## trimethylsilylated α-cristobalite SiO₂(101) with 2.4 OSiMe3 and 2.4 OH per nm², etch step (*O)Si(CH3)3 + HF(g) + H2O(g) → *OH + H2O(g) + SiF(CH3)3(g) (HF breaking the last Si-O back bond, with H2O as the proton's relay), 1.63 nm^2 surface supercell
transition-state theory on HSE06-D3(BJ)//r2SCAN+rVV10 results
remark: r2SCAN+rVV10 missed its lab check on barriers
log10 of the rate constant of crossing the barrier in s⁻¹ (from the adsorbed state, 25 °C): -18.4
log10 of the rate constant of crossing the barrier in s⁻¹ (from the adsorbed state, 250 °C): -5.5
log10 of the rate constant of crossing the barrier in s⁻¹ (from the adsorbed state, 600 °C): 1.3

## β-Si3N4(0001) with 6.0 NH2 and 6.0 NH per nm², etch step (*N)SnF3 + HF(g) → *NH + SnF4(g) (HF breaking the last Sn-N back bond; once the site has reacted with 2 HF; Sn in place of the reacting Si atom; the site also has a dative bond to *NH; the site also has a dative bond to *NH2), 1.50 nm² cell
transition-state theory on r2SCAN+rVV10 results
remark: this method missed its lab check on barriers; the products lie above the transition state
log10 of the rate constant of crossing the barrier in s⁻¹ (from the adsorbed state, 25 °C): -8.4
log10 of the rate constant of crossing the barrier in s⁻¹ (from the adsorbed state, 250 °C): 0.7
log10 of the rate constant of crossing the barrier in s⁻¹ (from the adsorbed state, 600 °C): 5.5